Calculated properties

r2SCAN with half a core hole run on a-InGaZnO₄ (cooling rate 3 K/ps), O atom (neighbours Ga at 1.87 Å (which has 4 O), Zn at 1.99 Å (5 O), In at 2.22 Å (6 O), In at 2.29 Å (6 O)), no defects, quench #8, broadening = 1 eV, energy calibrated to expt. ZnO peak (remark: such values missed their lab check; a learned potential made the glass) finished: O K-edge onset energy (σ = 0.25 Mb) = 532.48 eV, intensity-weighted mean energy of the O K-edge absorption (528–548 eV) = 538.96 eV, location of the 1st of 2 maxima in the O K-edge absorption cross-section = 537.7 eV, O K-edge photoabsorption peak location (no. 2 of 2) = 546.7 eV
HSE06 ΔSCF on r2SCAN+rVV10 geometries run on hydroxylated monoclinic HfO2(-111), with 2.3 terminal OH and 2.3 bridging OH per nm², N atom (bonded to 2 C and Si, and to Hf of the surface) of intact adsorbed SiH3(NEt2), coverage 0.76 per nm² (remark: its lab check passed, but had no case like this) finished: N 1s core-level binding energy (CLBE, from the surface's pre-adsorption vacuum level, aligned to one measured peak) = 403.10 eV
HISS run on substitutional nitrogen impurity (N_O) in an amorphous oxide of In and Zn in the atomic ratio 5:1, at E_F = E_CBM, against ½N₂ and ½O₂ (remark: a learned potential made the glass; not checked against measurements, and a related check on crystals missed) finished: σ(E_f) over sites, q = -1 = 0.36 eV
r2SCAN+rVV10 run on (101) face of alpha-cristobalite SiO₂ carrying 4.9 hydroxyls per square nanometre as single silanols, O atom (in C2H6GaO3; bonded to 2 O) of the adsorbed product of the step O-GaMe2* + O3 → O-GaMe(OOOMe)* (earlier: GaMe3 binds at O-H and loses Me as CH4), areal coverage of 0.61 per square nanometer (remark: the product may have lower forms) finished: shortest O–O bond length = 1.43 Å, longest O–O bond length = 1.44 Å, vertical distance above the highest heavy atom of the adsorbate-free surface = 2.3 Å
PBEsol on HSE06 geometries run on bixbyite In₂O₃ [Ia3̄], Zr_In-Oᵢ pair, charge 0, spin 1/2, on the In site with 6 O at a mean 2.19 Å, about C1 symmetry, nucleus: O with 3 In at 2.11 to 2.23 Å and 1 Zr at 2.18 Å, 2.49 Å from the atom with the most spin (remark: this charge is never the stable one; the sign means little, as η is near 1) finished: ¹⁷O quadrupole coupling constant = -1.03 MHz
r2SCAN meta-GGA run on diffusion of the N self-interstitial along the Σ7 (21-30) twin boundary in WC-type TaN (remark: not checked against measurements) finished: ΔE_seg (reference: same defect in bulk TaN, negative = segregation favored) = -5.70 eV
ωB97M-V//ωB97X-D3(BJ) run on reaction of MoCl₄ with PH₃ to form Mo(PH₂)Cl₃ and HCl in the gas phase (remark: this method missed its lab check on transition metals' reaction enthalpies) finished: ΔH_rxn at 298 K = 63.0 kJ mol⁻¹, Gibbs free energy change for the reaction at 100 °C and 1 bar = 57.6 kJ mol⁻¹, Gibbs free energy change for the reaction at 200 °C and 1 bar = 56.0 kJ mol⁻¹, Gibbs free energy change for the reaction at 300 °C and 1 bar = 54.2 kJ mol⁻¹, Gibbs free energy change for the reaction at 400 °C and 1 bar = 52.2 kJ mol⁻¹
r2SCAN+rVV10 run on parallel WGe₂N₄ bilayer sliding from AbBcBbA BcCaCcB to AbBcBbA CaAbAaC stacking, stacking written from the bottom layer up, anion sites capitalized (remark: not checked against measurements) finished: change in the electrostatic potential step (top vacuum minus bottom vacuum) = -241.1 mV, switchable 2D polarization (half the absolute change in out-of-plane dipole moment per unit area) = 1.067 pC/m, binding energy per area between adjacent layers = 28.07 meV Å⁻², sliding energy barrier = 18.04 meV per unit cell, area-normalised energy barrier to interlayer sliding = 2.319 meV Å⁻², peak shear stress between the layers = 669 MPa
r2SCAN on HSE06 geometries run on zircon (ZrSiO₄), Hᵢ-Hᵢ pair, charge -1, spin 1/2, about C1 symmetry, nucleus: O with 1 Si at 1.61 Å and 2 Zr at 2.18 to 2.19 Å, 2.19 Å from the atom with the most spin (remark: this charge is never the stable one) finished: ¹⁷O quadrupole coupling constant = -2.62 MHz, atomic spin population (Voronoi partitioning) = 0.025 electrons
G0W0@ωB97X-D3(BJ)//ωB97X-D3(BJ) run on gaseous Zr(NH2)3(NMe2), name: triamido(dimethylamido)zirconium (remark: not checked against measurements) finished: binding energy of occupied level 13 counted down from the HOMO, degenerate levels counted once = 19.7 eV, binding energy of occupied level 14 counted down from the HOMO, degenerate levels counted once = 22.8 eV, binding energy of occupied level 15 counted down from the HOMO, degenerate levels counted once = 25.1 eV, binding energy of occupied level 16 counted down from the HOMO, degenerate levels counted once = 26.9 eV, binding energy of occupied level 17 counted down from the HOMO, degenerate levels counted once = 36.0 eV
HSE06 (relaxed in HSE06) run on V_O in a-In-Mg-Zn-O (In:Mg:Zn = 3:1:2), averaged over sites (remark: a learned potential made the glass; probably too shallow; leaves out levels buried in the valence band, so may be too shallow; some of its traps are shallow in r2SCAN, and may ionise in a larger cell) finished: filled KS defect level referenced to the conduction-band minimum, charge 0 = -1.12 eV
ωB97M-V//r2SCAN+rVV10 run on otherwise bare InN(112̄0), reaction CH3* + H* → CH4(g) (recombinative desorption) at two bonded surface atoms (In-CH3 and N-H), 1.40 nm² simulation cell (remark: r2SCAN+rVV10 missed its lab check on barriers; a higher saddle may lie on the way; the saddle covers only a later part of the step; the saddle covers only part of the step; the surface rearranged as it relaxed) finished: activation energy of the reverse reaction starting from the adsorbed products = 1.04 eV
DFT-LDA run on polar orthorhombic (Pca21) ZrO2 with Ti on 12.5% of the cation sites, (001) film at 0% biaxial strain, one quasi-random Zr28Ti4O64 cell, uniform polarization reversal with oxygen crossing the cation planes, through Pbcm (remark: the same calculation in r2SCAN+rVV10 missed its lab check; real films switch at far lower fields) finished: intrinsic coercive field from the maximum slope of the switching path, forward = 13.0 MV/cm, E_c,int from the path's maximum slope, backward direction = 13.0 MV/cm
harmonic transition-state theory on r2SCAN+rVV10//rev-vdW-DF2 run on reaction Ru(CH2CHCHCH2)(PhEt)* → Ru(CH2CHCHCH2)* + PhEt* on Ru(10-15) precovered with 5.9 CO per nm², 1.69 nm² cell, PhEt: ethylbenzene (remark: the same calculation in rev-vdW-DF2 missed its lab check on clean surfaces' barriers; any barrier to entering the layer is left out; the saddle is mainly another motion than the bond's breaking; may be too fast, as any rise to the separated fragments isn't counted) finished: log₁₀ of the reaction probability per gas-surface collision at 300 °C, without blocking by the layer = 0.0
HSE06 on r2SCAN+rVV10 geometries run on SrTiO₃-based perovskite alloy with 4 Nd on the Sr sublattice and 4 Al on the Ti sublattice per 8 formula units, one SQS, stress-free, space group Cc (remark: not checked against measurements; 4f levels left out) finished: calculated energy band gap = 4.03 eV
r2SCAN meta-GGA run on amorphous oxide with a metal composition of In:Ga:Zn = 2:1:2, In atom (with a share of the trapped electrons; neighbours O at 2.19, 2.22, 2.40 and 2.44 Å; nearest metal Zn at 2.94 Å; 1.94 Å from the defect) at an O vacancy with one H 2.2 Å away (charge -1; as H on metal; the missing O was bonded to 1 In and 3 Zn; the metals nearest to the vacant site are Zn at 1.5 Å, In at 1.9 Å, Zn at 2.4 Å, Zn at 2.5 Å and Zn at 3.7 Å) (remark: not checked against measurements; a learned potential made the glass; metals trap two of the electrons, and in HSE06 such forms are almost never as stable as charge +1; without the cell's charged background, about 0.2 eV higher per unit of positive charge; with the core hole its sign may differ) finished: In 1s binding energy shift in the initial-state approximation, relative to the In mean in the pristine film = 0.47 eV, In 1s BE shift (initial state only, same atom, defective minus pristine) = 0.00 eV